Calculated properties

Compound	Space group	Theory	Result
Ir$_{6}$NiY$_{2}$	No. 166	r²SCAN	magnetic moment per atom 0.0 μ_B/atom
Pt$_{2}$YGe$_{2}$	No. 129	r²SCAN	volume per atom 18 Å³ per atom
BiKCs$_{2}$	No. 216	r²SCAN	volume per atom 47 Å³ per atom
Zn$_{4}$Na$_{13}$As$_{3}$	No. 160	PBE	theoretical density 2.65 g/cc; E$_{compound}$ − E$_{competing}$ phases 43 meV per atom; cohesive energy per atom 1.60 eV per atom; density of states at the Fermi level 0.25 per eV per atom
Ta$_{2}$BaCsS$_{6}$	No. 5	r²SCAN	formation enthalpy -1.6 eV per atom
In$_{3}$YCl$_{6}$	No. 14	G0W0@r2SCAN, before the exciton	one-shot GW bandgap before subtracting the exciton binding energy 4.57 eV
NaYF4	P3	PBE	computed energy band gap 7.4 eV
SrCa2Br6	Pbca	r2SCAN+rVV10	theoretical density 3.93 g/cc; E$_{compound}$ − E$_{competing}$ phases 15 meV per atom; cohesive energy per atom 4.01 eV per atom; density of states at the Fermi level 0.00 per eV per atom